First-principles data

Formula  Case  Method  Remark  log10 k_des (k_des in s⁻¹) for desorption of the intact molecule at 150 °C
amorphous SiO2 with 4.1 OH per 100 Å² of surface  tricarbonyl(trimethylenemethane)ruthenium adsorbed on a full inhibitor layer of 1,2,4-triazole (bound by triazole + OH* → C2H2N3* + H2O; 3.4 per nm²), A = 1.45 nm² per cell  transition-state theory on rev-vdW-DF2//r2SCAN+rVV10  not checked against measurements; one patch of a glass that a learned potential made; the slab has a lower form; with estimated vibrations  12.8